{"compound": "theta-alumina(100) slab", "system": "film thickness 5.7 Å", "measured": "bulk Al2O3 (θ, C2/m): band gap = 7.4 eV", "method": "WC", "calculated bandgap [eV]": 4.2}
{"compound": "rock-salt magnesium selenide", "space_group": "No. 225", "system": "substitutional P on the Se site (PSe), 1 out of 27", "measured": "undoped MgSe (zincblende, F-43m): band gap = 4.0 eV", "method": "HSE06", "calculated largest energy gap near the Fermi level [eV]": 1.975, "calculated energy gap between occupied and unoccupied states [eV]": 0.490, "total spin moment m_s of the cell [Bohr magnetons]": 1, "maximum atom-resolved spin moment [Bohr magnetons]": 0.247}
{"compound": "Ga2Al2SiO8", "space_group": "No. 8", "method": "SevenNet-0 (machine-learned potential)", "formation energy from the elements [eV/atom]": -2.5}
{"compound": "Sn3PbS4", "space_group": "No. 221", "method": "SevenNet-l3i5 (machine-learned potential)", "ω_max(Γ) of the simulation cell [cm⁻¹]": 123.7}